DFT results

DFT-PBEsol run on MnBiSbO6 in P312 finished: theoretical E_gap = 0.0 eV
DFT-PBEsol run on Ca4TeSI2 in P2/m, on the lattice of Ba4TeSI2 finished: theoretical E_gap = 0.0 eV
DFT-HSE06 run on ZrSi3CGe3 in R3m (remark: doubtful) finished: theoretical E_gap = 0.3 eV
rSCAN run on cubic nickel monoaluminide in P2₁3, cubic finished: theoretical E_gap = 0.0 eV [experiment: NiAl (CsCl structure, Pm-3m): band gap = 0 eV (metallic, no gap)]
HSEsol run on trigonal MoTi₂SiC₄ in P3m1, trigonal finished: theoretical E_gap = 0.0 eV
r2SCAN+D4 run on tetragonal ordered In₀.₅Ga₀.₁₂₅Al₀.₃₇₅As in I-4m2, tetragonal finished: theoretical E_gap = 0.9 eV
rev-vdW-DF2 run on triclinic LiTe in P-1, triclinic (remark: doubtful: the gap is so narrow that the bands may be crossed or inverted) finished: theoretical E_gap = 0.0 eV
HSEsol run on cubic Ba₂LaPdO₆ in Fm-3m, cubic finished: theoretical E_gap = 0.0 eV